DFT results

orthorhombic Ca3Pd2P3 (No. 63) by r2SCAN → colour CIELAB (L*) 65, colour CIELAB (a*) 0.00, colour CIELAB (b*) -2, colour CIELAB (C*) 2
Sr4Mg3Pd2 (C2/m) by r2SCAN → colour CIELAB (L*) 84, colour CIELAB (a*) -3, colour CIELAB (b*) 13, colour CIELAB (C*) 13
monoclinic Hf3Te4 (No. 12) by r2SCAN+rVV10 → colour CIELAB (L*) 62, colour CIELAB (a*) -1, colour CIELAB (b*) -5, colour CIELAB (C*) 5
Rh2GaAl (P4/mmm) by r2SCAN → colour CIELAB (L*) 71, colour CIELAB (a*) 3, colour CIELAB (b*) -3, colour CIELAB (C*) 4